Computed values

[HSEsol] MgZnTeSe in R3m: calculated E_g^dir = 2.45 eV, calculated band-gap energy (incl. SOC) = 2.16 eV, mass density = 4.54 g cm⁻³, energy above the lowest-energy combination of other phases = 37 meV/atom
[r²SCAN] CaSn(PO4)2 (1 1 -2) in C2/m: surface energy = 0.8 J/m^2
[r²SCAN] La12Cu11Sb16 (1 2 0) in P-4: surface energy = 1.0 J/m^2
[r²SCAN] KSr4P2I3 in P-3m1, Te_I: width of the acceptor-related luminescence band at room temperature = 0.32 eV
[r2SCANh] Ag3SBr (silver sulfide bromide) in C2, ISPIN = 1: V/N = 22 Å³ per atom
[r2SCANh] Zn16Sn16O47S in P1: formation energy from the elements = -1.7 eV/atom
[the study of adsorption in HSE06 (starting from r2SCAN's structures)] kyawthuite (bismuth antimonate), (1 0 0) surface plane, slab: large: energy of adsorption of H2O from the Heyd–Scuseria–Ernzerhof (HSE06) functional = -0.62 eV
[r²SCAN] Pt4Ag3Au5 in Cm: elastic shear modulus = 43 GPa, Young's modulus = 120 GPa
[r²SCAN] Sc3Ag2Zn2 (1 0 7) in I4mm: surface energy = 1.4 J/m^2
[r²SCAN] CoNi4Cu11 in P4/mmm: V/N = 11 Å³ per atom
[r²SCAN] NaCaBiWO6 in Pna21: self-trapping energy E_ST for electrons = 0.99 eV, separation between the self-trapped electron level and the bottom of the conduction band = 2.52 eV, energy gain from electron self-localization on a metal or metalloid atom = 0.99 eV
[RPBE] Ta2W2Co2PbSn in Cmcm, (010) surface, slab: large: adsorption energy of atomic hydrogen at the GGA-RPBE level = 0.36 eV
[r2SCAN+rVV10] trigonal BaSi2 in P-3m1: formation energy from the elements = -0.5 eV/atom [experiment: BaSi2 (Pnma): formation enthalpy = -36.6 kcal/mol (298 K)]
[r²SCAN] LiTiTa2N4 in P-3m1: V/N = 10 Å³ per atom
[r2SCAN+rVV10] KLiTlMgSbSe4 in R3m: formation energy from the elements = -1.0 eV/atom
[r²SCAN] CaRu2B2 in Fddd: formation energy from the elements = -0.4 eV/atom